DFT results

Compound	Space group	System	Method	Remark	Result
InCdPS (11-20) surface	R3m	film 8.3 angstroms in thickness	HSE03	doubtful: it includes the strain energy of another functional's geometry	surface energy σ 0.52 J/m²
ZrTaCo4	F-43m	neutral Co vacancy, 24-atom cell, from the pure elements	r2SCAN meta-GGA	-	formation energy 2.21 eV
Sn3PdSr	I4mm	neutral palladium vacancy, 25 atoms per supercell, pure elements as reference	r2SCAN+SOC	doubtful: it includes the strain energy of another functional's geometry	formation energy 1.65 eV
MnIr2Ni6	P-1	(010) surface, 8.5 Å film	HSE06 hybrid DFT	not the ground state	density of states within about 0.2 eV of the Fermi energy 0.313 states/eV per atom; spin polarisation in the vicinity of the Fermi level -29.97 %; maximum local spin moment 3.995 μB
AlNbTiN	P-6m2	-	DFT (PBEsol)	-	density of states within about 0.4 eV of the Fermi energy 0.445 states/eV per atom
Pb2ZrTiO6	Cm	neutral Zr vacancy, 40-atom cell, from the pure elements	MACE-MPA-0 (machine-learned potential)	-	formation energy 12.57 eV
A15 AuV3	Pm-3n	lithium substitutional on gold, 1 out of 8	r2SCAN+D3(BJ)	-	substitution energy E_sub 1.77 eV
V4Co3Pd3	Pm	-	HISS	-	computed VBM–CBM gap 0.00 eV
ZnMgSr2	Fm-3m	-	TM	doubtful: it includes the strain energy of another functional's geometry	ΔEf -0.01 eV per atom
TiHfTe4	P2/m	freestanding sheet, 1 ML	optB86b-vdW	doubtful	density of states within about 0.2 eV of the Fermi energy 0.331 states/eV per atom
NiAgIn2	Imm2	(010) surface, 6.5 Å film	r2SCAN meta-GGA	doubtful: the cell's symmetry or starting geometry may have kept it from a lower structure	density of states within about 0.2 eV of the Fermi energy 0.421 states/eV per atom
Zr3Fe2Cu	P4/mmm	(110) surface, 8.8 Å film	DFT-LDA	-	workfunction 4.23 eV